Simulation summary

A Zn atom (bonded to 5 O; 2.64 Å from the defect) at interstitial H (charge +1; as a hydroxyl; nearest metals Zn at 2.4 Å, Zn at 2.5 Å, Zn at 2.5 Å, Zn at 2.6 Å and Zn at 2.8 Å) in a-GaZnO (Ga:Zn = 1:5) was studied in LAK on r2SCAN geometries (remark: such values missed their lab check; a learned potential made the glass; includes a lasting rearrangement of the glass), where its C_Q (e²qQ/h) of ⁶⁷Zn equals 10.6 MHz.

the amorphous phase of Ru48Si12O40 (quenched from the melt) was studied in GGA-PBEsol (remark: its elements have begun to separate, so it may depend on the cell's size; not fully relaxed; a learned potential made the glass), where its min. Si–Si NN distance equals 2.75 Å, its min. Si-to-O NN distance equals 1.59 Å, its min. Si-to-Ru NN distance equals 2.31 Å, its min. O–O NN distance equals 2.34 Å, its min. O-to-Ru NN distance equals 1.80 Å and its min. Ru–Ru NN distance equals 2.27 Å.

The reaction Al(CF3COO)* + 2 F* → Al vacancy + AlF2(CF3COO)(g) at a top Al atom (originally bonded to 3 F and 3 O) on surface-fluorinated α-Al2O3(0001), 10.2 F nm⁻² (reconstructed surface, 1.37 nm² cell) was studied in RPBE//r2SCAN+rVV10 (remark: not checked against measurements; the surface has many rebuilt forms, and lower ones may exist), where its desorption energy of the volatile etch product equals 3.23 eV.

Within r2SCAN meta-GGA, an ordered alloy formed by replacing 1 out of every 16 Mo atoms with Ag in Mo (molybdenum) (Im-3m) (neutral Mo15Ag supercell, space group Pm-3m, uniaxial tension along [100], transverse stresses relaxed) is found to have a lateral strain in the [010] direction at 1% elongation of -0.3 %, a lateral strain in the [010] direction at 2.5% elongation of -0.7 %, a lateral strain in the [010] direction at 5% elongation of -1.4 %, a lateral strain in the [010] direction at 7.5% elongation of -2.1 %, a lateral strain in the [010] direction at 10% elongation of -2.9 % and a lateral strain in the [010] direction at 11.2% elongation of -3.3 %.

A free-standing 1.6 nm thick (110) film of Ta2Si (I4/mcm) (15 atomic layers, both faces Ta-terminated and cut 0.75 Å above the next Si layer, 300 K, current along [1-1-1]) was studied in r2SCAN meta-GGA (remark: not checked against measurements), where its ballistic conductance divided by width (Gb/W) equals 10.1 G₀/nm, its G_ballistic/A equals 0.489 ×10¹⁵ S/m², its specific ballistic conductance (G/A) divided by its bulk value equals 1.07 and its conductivity relative to bulk at the same constant relaxation time equals 0.869.

The reaction In-O + NH3 → In-NH2 + H-O of one molecule with one In-O bond in InGaZnO4 glass (reaction at one typical 2.14 Å bond, where the attacked In has 6 O ligands and the departing O binds 1 Ga and 2 In at 120° and 131° to that bond) was studied in r2SCAN on r2SCAN+rVV10 geometries (remark: barely checked against measurements; a learned potential made the glass; other bonds change too; probably about 0.2 eV too low, to judge by coupled cluster on molecules; the search is unsure in glasses with a metal), where its transition-state energy relative to the gas-phase molecule and pristine glass equals 2.41 eV and its ΔE‡ relative to the molecule's lowest minimum beside the bond equals 0.42 eV.

Within HSE06 ΔSCF, an O atom (bonded to 2 Ga at 1.84 to 1.86 Å and 1 Zn at 2.06 Å; 2.6 Å from the defect's centre; 3.3 Å into the amorphous InGaZnO4 from the interface) at an O vacancy with 2 N in place of 2 O beside it (charge +5; spin moment 1 μB; 4.0 Å into the amorphous InGaZnO4 from the interface) in a stack of amorphous InGaZnO4 with an amorphous SiO2 overlayer (model #2) (remark: atoms' shifts narrowly missed their lab check; one small model of the interface; the mean of any spin-split line; includes a wider rearrangement of the stack; an unsure alignment; atoms move off their sites; the defect has rebonded away from its first site) is found to have an O 1s binding energy shift relative to the average inside the defect-free amorphous InGaZnO4 of 1.49 eV.

Within r2SCAN ΔSCF, an O atom (of a hydroxyl; neighbours In at 2.12 Å (which has 5 O), In at 2.25 Å (6 O), In at 2.44 Å (6 O); H at 1.042 Å; 1.04 Å from the defect) at interstitial H (charge +1; as a hydroxyl; nearest metals In at 2.6 Å, In at 2.6 Å, In at 2.7 Å, In at 2.7 Å and In at 2.8 Å) in In-Ga-Zn oxide (amorphous, 5:1:3 metal atomic ratio) (remark: a learned potential made the glass; without the cell's charged background, about 0.2 eV higher per unit of positive charge) is found to have an O 1s core-level binding energy shift relative to the O average in the defect-free film of 0.98 eV.

the reaction RuCl2(CO)3* → RuCl2(CO)2* + CO* on Al-terminated RuAl(100) precovered with 5.6 CH3 per nm² (surface cell area 1.07 nm²) was studied in r2SCAN+rVV10//rev-vdW-DF2 (remark: the same calculation in rev-vdW-DF2 missed its lab check on clean surfaces' barriers; the layer rearranges into a higher form than its reference, and a lower one may exist), where its barrier height from the adsorbed reactant to the transition state equals 1.08 eV.

Within ωB97X-D3(BJ), the reactant complex of the gas-phase abstraction AlCl3 + GeH3 → AlCl2 + GeH3Cl (doublet) is found to have a ΔS(298 K, 1 bar) relative to separated reactants of -132.0 J/(mol K), an Al–Ge distance for the extra bond between the two reactants of 2.74 Å, a MBO of the extra Al–Ge bond between the two reactants of 0.43, a total Hirshfeld charge of the reactant 1 fragment of -0.21 e and a net spin population on the first reactant fragment of 0.35.

Within RPBE//rev-vdW-DF2, the bond scission step IrF6* → IrF5* + F* on the Al/Ir-terminated (110) facet of IrAl decorated with Al adatoms at 3.9 nm⁻² (surface cell area 1.02 nm²) (remark: an adsorbed state may be short-lived; it may split as it lands; only an estimate, as no saddle converged; the top lies below the separated reactants or products) is found to have a barrier height from the adsorbed reactant to the transition state of -0.11 eV.

Within HISS, Cl_i in a-Ga-Zn-O (Ga:Zn = 2:1) (site where it relaxes to chloride at q = -1, with a Cl–Zn bond of 2.25 Å and a Cl–Ga bond of 2.55 Å, Fermi level at the CBM, referenced to ½Cl2) (remark: a learned potential made the glass; not checked against measurements; one site in one model; includes a lasting rearrangement of the glass) is found to have a formation energy in charge state -1 of -1.73 eV.

an O vacancy near the (11-20)-oriented 4H-SiC/SiO2 interface (5.0 Å into the amorphous SiO2 from interface 1, total charge 0, reaction: Si-Si + H2 → Si-H + H-Si) was studied in HSE06 + transition-state theory with a kT/h prefactor (remark: one path at one site in one model; not checked against measurements), where its lg(kf/s⁻¹), ZPE-corrected, at 125 °C equals -11.8, its lg(kf/s⁻¹), ZPE-corrected, at 400 °C equals -1.5, its log10 kr (s⁻¹, ZPE-corrected, T = 125 °C) equals -24.2 and its log10 kr (s⁻¹, ZPE-corrected, T = 400 °C) equals -8.8.

Rh(100): cyclo[CCHCH(O)CHCH]* → cyclo[CCCHCH(O)CH]* + H* was studied in harmonic transition-state theory on r2SCAN+rVV10//rev-vdW-DF2 (remark: the same calculation in rev-vdW-DF2 missed its lab check on barriers), where its log10(kf/s⁻¹) at 200 °C equals 8.2, its log10(kf/s⁻¹) at 300 °C equals 9.1, its log10(kf/s⁻¹) at 400 °C equals 9.8 and its log10 of the site-normalized backward rate constant in s⁻¹ at unit coverages, 300 °C equals 8.5.

Si-N bond breaking by aqueous N(CH3)4⁺/OH⁻ etchant in the Si nitride model cluster Si(NH2)F2-N(SiH3)2 (3 extra explicit H2O, [preassociated etchant] = 1 M, associative mechanism) was studied in ωB97M-V/SMD//B3LYP-D4 (remark: this method missed its lab check; the change with temperature is unreliable; ωB97M-V's Si-N barriers are far below those from measured etch rates), where its ΔG‡ at 80 °C (maximum rise in G from the reactants or any prior minimum) equals 65.3 kJ/mol and its log10 k (Eyring, per bond, k in s⁻¹, 80 °C, 1 M preassociated etchant) equals 3.2.

Zn2SnO4 (P4122) with Al replacing 6.25% of the Zn atoms, i.e. 1.5×10²¹ Al atoms per cm³ (dopants: neutral and periodic, site neighbors: 6 O, lattice: undoped r2SCAN, site symmetry: 2, SOC: off) was studied in r2SCAN meta-GGA (remark: not checked against measurements), where its free electrons per dopant equals 1.

layered hexagonal (held flat) AlN with Mg on 16.7% of the cation sites and Ti on 16.7% of the cation sites (clamped to the wurtzite phase's (0001) plane at 0% biaxial strain, one quasi-random Al32Mg8Ti8N48 cell) was studied in r2SCAN+rVV10 (remark: not checked against measurements), where its energy relative to the wurtzite film equals 252.8 meV per formula unit.

the reaction Al(Me-amd)(C2H5)* → Al(C2H5)* + Me-amd* on Al/Cu-terminated θ-CuAl2(101) (Me-amd: N,N'-dimethylacetamidinate) was studied in rev-vdW-DF2 (remark: DFT didn't follow the whole path), where its dTS(Al-N), breaking bond equals 2.76 Å, its ν‡ (magnitude of the imaginary frequency, fixed slab) equals 87 cm⁻¹, its q_Bader(ads) at the TS equals -0.30 e and its ZPE correction to Ea,fwd equals -0.02 eV.

CH4(ads) on (Al,Sc)-terminated Al3Sc(111) with CH3(ads) already present at 8.6 nm⁻² (surface cell area 1.16 nm²) was studied in RPBE//rev-vdW-DF2 (remark: the same calculation in rev-vdW-DF2 missed its lab check on clean surfaces), where its E_ads (negative if bound) equals 0.11 eV and its ΔΔE_ads vs. clean surface (positive = weaker binding) equals 0.01 eV.

The band of the O-H stretch of OH bonded to Si (one mode per cell) at the reacting site after the step O-HfCl3* + iPrOH → O-HfCl2(OiPr)* + HCl (earlier: HfCl4 binds at O-H and loses Cl as HCl) on α-cristobalite SiO2(101) with 4.9 single silanols per nm² (1.6 nm² cell) was studied in r2SCAN+rVV10 (remark: such values missed their lab check in r2SCAN+rVV10; the product may have lower forms), where its wave number (harmonic) equals 3801 cm⁻¹, its Morse-estimated fundamental ν01 equals 3612 cm⁻¹ and its ω_harm (D in place of H) equals 2769 cm⁻¹.

Within PBEsol ΔSCF on r2SCAN+rVV10 geometries, a Cl atom (bonded to Mo, and to Si and Co of the surface) of intact adsorbed MoOCl4 on clean CoSi2(111) with the surface stacking sequence Si/Co/Si (coverage 0.91 × 10¹⁴ cm⁻²) (remark: its lab check passed, but had no case like this; partly dissociated, with a bond stretched by over 18%; at best metastable, as a reacted form is lower) is found to have a Cl 2p3/2 binding energy (referenced to the Fermi level, calibrated to one measured line) of 198.67 eV.

Within HSE06 (partly with r2SCAN force constants) + T-matrix, substitutional sodium in diamond (carbon) (+1 charge state with 2 unpaired e⁻) (remark: not checked against measurements; leaves out scattering by the defect's spin or reorientation; rough, as its spin state depends on the k-points) is found to have a first (lowest) phonon-scattering resonance frequency, from phase shifts, whether sharp or broad of 6.2 THz.

Within HSE06 ΔSCF on r2SCAN+rVV10 geometries, a C atom (bonded to 3 H and C) of intact adsorbed EtOH on bare (010) face of beta-Ga2O3 (coverage 0.73 × 10¹⁴ cm⁻²) (remark: not checked against measurements; the surface is metastable, as it has a lower form) is found to have a carbon 1s core-level binding-energy shift relative to C bonded to 3 H and C in ethanol vapour of 0.15 eV.

Within HSE06 on r2SCAN geometries, an O atom (bonded to 2 In and 1 Ga; 3.58 Å from the defect) at an O vacancy (charge +2; the missing O was bonded to 3 In; nearest metals In at 2.3 Å, In at 2.6 Å, Ga at 2.9 Å, In at 3.3 Å and Ga at 3.4 Å) in a-InGaO (In:Ga = 2:1) (remark: such values missed their lab check; a learned potential made the glass) is found to have a ¹⁷O quadrupole coupling constant (C_Q) of 5.37 MHz.